1. Ni atom inserted into amorphous GeS₂, charge +2, Fermi level at mid-gap, mean over cells' lowest sites: r2SCAN+rVV10 on r2SCAN geometries (remark: not checked against measurements; a learned potential made the glass; the guest binds to a flaw of the glass in some cells) heat of solution relative to bulk Ni 1.37 eV, dissolution energy with respect to a free Ni atom -3.48 eV
2. 3C-carborundum (space group No. 216), complex formed by silicon-site aluminum and silicon-site boron, 3C polytype, charge -1, spin 1/2, about Cs symmetry, nucleus: C with 3 Si at 1.85 to 1.87 Å and 1 Al at 1.98 Å, 3.39 Å from the atom with the most spin: PBEsol on HSE06 geometries A_iso(¹³C) 2.72 MHz, ¹³C anisotropic hyperfine parameter b (A∥ = a + 2b) 3.22 MHz, ∫(ρ↑ − ρ↓) dV over the atom's Voronoi cell 0.029 electrons
3. non-crystalline In–Ga–Zn oxide with [In]:[Ga]:[Zn] = 5:1:3, O atom (of a hydroxyl; neighbours In at 2.11 Å (which has 6 O), Zn at 2.13 Å (5 O); H at 1.008 Å; 1.01 Å from the defect) at interstitial H (charge +1; as a hydroxyl; nearest metals In at 2.5 Å, In at 2.6 Å, Zn at 2.6 Å, In at 2.7 Å and Zn at 2.7 Å): LAK ΔSCF on r2SCAN geometries (remark: a learned potential made the glass; without the cell's charged background, about 0.2 eV higher per unit of positive charge) core-electron binding energy shift ΔCEBE of O 1s from the O mean in the defect-free film 1.25 eV
4. gaseous SbCl2(NEt2), name: dichloro(diethylamido)antimony: ωB97M-V//ωB97X-D3(BJ) (remark: not checked against measurements; the ion is at best metastable) adiabatic IE 7.94 eV